Calculations on an O atom (bonded to 4 Zn; 3.18 Å from the defect) at interstitial H (charge -1; as a hydroxyl; nearest metals In at 2.4 Å, Zn at 2.5 Å, Zn at 2.6 Å, Zn at 2.8 Å and Zn at 2.9 Å) in amorphous In-Zn oxide (In:Zn = 1:3) with HSE06 on r²SCAN geometries (remark: such values missed their lab check; a learned potential made the glass; it may ionize in a larger cell; metals trap two of the electrons, and in HSE06 such forms are almost never as stable as charge +1; includes a lasting rearrangement of the glass) yield a ¹⁷O quadrupolar coupling constant C_Q of -2.18 MHz.
Calculations on an O atom (bonded to 1 In and 2 Ga; 2.52 Å from the defect) at interstitial H (charge -1; as H on metal; nearest metals Zn at 1.8 Å, In at 2.0 Å, In at 2.4 Å, Ga at 2.7 Å and Ga at 2.7 Å) in amorphous InGaZnO4 cooled from the melt at 3 K/ps with HSE06 on r²SCAN geometries (remark: such values missed their lab check; a learned potential made the glass; usually not the lowest form at this charge) yield a ¹⁷O quadrupolar coupling constant C_Q of 3.81 MHz.
Calculations on an O atom (bonded to 1 Ga and 3 Zn; 3.28 Å from the defect) at an O vacancy (charge 0; the missing O was bonded to 1 Ga and 2 Zn; nearest metals Ga at 1.6 Å, Zn at 1.7 Å, Zn at 1.8 Å, In at 3.0 Å and Ga at 3.4 Å) in amorphous In-Ga-Zn oxide (In:Ga:Zn = 5:1:3) with HSE06 on r²SCAN geometries (remark: such values missed their lab check; a learned potential made the glass) yield a ¹⁷O quadrupolar coupling constant C_Q of -1.71 MHz.
Calculations on an O atom (neighbours Ga at 1.82 Å (which has 4 O), Ga at 1.86 Å (4 O), Ga at 2.26 Å (6 O); 3.68 Å from the defect) at an O vacancy holding one H (charge +1; as H on metal; the missing O was bonded to 1 In and 2 Zn; nearest metals Zn at 1.8 Å, In at 2.0 Å, Zn at 2.8 Å, Zn at 2.9 Å and Zn at 3.0 Å) in amorphous multicomponent oxide with In, Ga and Zn cations in a mole ratio of 1:1:2 with LAK on r²SCAN geometries (remark: such values missed their lab check; a learned potential made the glass) yield a ¹⁷O quadrupolar coupling constant C_Q of 5.07 MHz and an EFG asymmetry parameter η of 0.55.
With HSE06 on r²SCAN geometries, we obtain for an O atom (bonded to 2 In, 1 Ga and 1 Zn at 1.87 to 2.35 Å) in amorphous multicomponent oxide with In, Ga and Zn cations in a mole ratio of 3:1:1 (undefected host, quenched structure no. 2) (remark: such values missed their lab check; a learned potential made the glass) a ¹⁷O quadrupolar coupling constant C_Q of 2.93 MHz.
Calculations on an O atom (bonded to 2 Ga and 1 Zn at 1.85 to 1.95 Å) (the lower in coupling of 2 such) in amorphous oxide of Ga and Zn in the atomic ratio 1:1 (undefected host, quenched structure no. 1) with DFT (r2SCAN) (remark: such values missed their lab check; a learned potential made the glass) yield a ¹⁷O quadrupolar coupling constant C_Q of -3.06 MHz and an EFG asymmetry parameter η of 0.75.
With LAK on r²SCAN geometries, we obtain for an O atom (of a hydroxyl; neighbours In at 2.20 Å (which has 5 O), In at 2.22 Å (6 O), In at 2.25 Å (5 O); H at 0.971 Å; 0.97 Å from the defect) at interstitial H (charge -1; as a hydroxyl; nearest metals In at 2.4 Å, In at 2.5 Å, In at 2.5 Å, In at 2.6 Å and In at 3.1 Å) in amorphous multicomponent oxide with In, Ga and Zn cations in a mole ratio of 10:1:1 (remark: such values missed their lab check; a learned potential made the glass; it may ionize in a larger cell; metals trap two of the electrons, and in HSE06 such forms are almost never as stable as charge +1; includes a lasting rearrangement of the glass) a ¹⁷O quadrupolar coupling constant C_Q of -5.22 MHz and an EFG asymmetry parameter η of 0.29.
Calculations on an O atom (bonded to 3 Ga; 3.00 Å from the defect) at interstitial H (charge -1; as a hydroxyl; nearest metals Ga at 2.4 Å, Ga at 2.6 Å, Ga at 2.6 Å, Ga at 2.8 Å and Zn at 2.8 Å) in amorphous oxide of Ga and Zn in the atomic ratio 5:1 with LAK on r²SCAN geometries (remark: such values missed their lab check; a learned potential made the glass; it may ionize in a larger cell; metals trap two of the electrons, and in HSE06 such forms are almost never as stable as charge +1; includes a lasting rearrangement of the glass) yield a ¹⁷O quadrupolar coupling constant C_Q of 4.66 MHz.
With LAK on r²SCAN geometries, we obtain for an O atom (bonded to 2 In and 2 Ga at 1.90 to 2.47 Å) in amorphous multicomponent oxide with In, Ga and Zn cations in a mole ratio of 1:2:1 (undefected host, quenched structure no. 3) (remark: such values missed their lab check; a learned potential made the glass) a ¹⁷O quadrupolar coupling constant C_Q of 3.09 MHz.
Calculations on an O atom (bonded to 2 Ga and 2 Zn; to 2 Ga and 1 Zn without the defect; 3.09 Å from the defect) at an O vacancy holding one H (charge -1; as H on metal; the missing O was bonded to 1 In and 2 Ga; nearest metals Ga at 1.5 Å, Ga at 1.7 Å, In at 2.7 Å, Zn at 3.1 Å and In at 3.5 Å) in amorphous multicomponent oxide with In, Ga and Zn cations in a mole ratio of 1:3:2 with DFT (r2SCAN) (remark: such values missed their lab check; a learned potential made the glass; metals trap two of the electrons, and in HSE06 such forms are almost never as stable as charge +1) yield a ¹⁷O quadrupolar coupling constant C_Q of 3.18 MHz and an EFG asymmetry parameter η of 0.86.
Calculations on an O atom (bonded to 4 In at 2.13 to 2.29 Å) in In2O3 with an amorphous structure (undefected host, quenched structure no. 3) with LAK on r²SCAN geometries (remark: such values missed their lab check; a learned potential made the glass) yield a ¹⁷O quadrupolar coupling constant C_Q of -1.96 MHz.
Calculations on an O atom (bonded to 1 In, 1 Ga and 1 Zn; 2.91 Å from the defect) at an O vacancy (charge 0; the missing O was bonded to 3 In; nearest metals In at 1.6 Å, In at 2.0 Å, In at 2.2 Å, Ga at 3.0 Å and Zn at 3.2 Å) in amorphous multicomponent oxide with In, Ga and Zn cations in a mole ratio of 4:2:3 with LAK on r²SCAN geometries (remark: such values missed their lab check; a learned potential made the glass; the sign means little, as η is near 1) yield a ¹⁷O quadrupolar coupling constant C_Q of -4.79 MHz.